Calculated properties

* Mg2InB3 (space group P-3m1): r2SCAN meta-GGA crystallographic density Dx 4.27 g cm⁻³, E_hull (compound itself excluded from the hull) 37 meV/atom, cohesive energy 4.19 eV per atom, N(EF) 0.23 per eV per atom
* ZrBrCl2 (space group Cmcm): r2SCAN meta-GGA minimum principal-axis plasma energy ħω_p,min 0.15 eV, solar absorptance of a flat surface 71 %, plasmonic quality factor −ε1/ε2 at 633 nm 0.00, 633 nm reflectivity 33 %, light transmittance τv of a layer of thickness 10 nm under daylight illumination 98 %
* SrPt2 (space group Fd-3m): DFT (PBEsol) clean-limit coherence length 463 nm, twice the first moment of the Eliashberg function α²F(ω) 72 meV², spread of SC gap Δ(k) over the FS 58 %, London penetration depth λL in the clean limit 53 nm, ωln 11.1 meV
* Ru2Os4B7H (space group P6_3/mmc): DFT (PBEsol) computed VBM–CBM gap 0.00 eV
* BiAlO3 (space group Cmcm): HSE06 hybrid DFT formation energy from the elements -1.83 eV per atom
* Na2Li4Au3In3 (space group I-4m2): r2SCAN meta-GGA spectral width of the transparent region above the lowest plasmon frequency 0.00 eV, energy width of the hyperbolic regime 0.00 eV, C*ab 48, lightness L* 92, CIELAB red–green component -12, color coordinate b* 46
* SiS4 (space group I4_1/amd), gap: HSE06, wavelength: 589, thickness: 500: r2SCAN+rVV10 with independent particles and HSE06's gap ion-clamped dielectric constant within the independent-particle approximation (IPA) 4.56
* SrLaNi4P4 (space group P4/nmm): r2SCAN meta-GGA G 47 GPa, Young's modulus (Y) 121 GPa